Computed values

Within PBE+D3(BJ), GaAlAs2 (Cm) (Cm order) (remark: doubtful: it includes the strain energy of another functional's geometry) is found to have an energy per atom referenced to the P1 atomic arrangement of -0.858 meV per atom.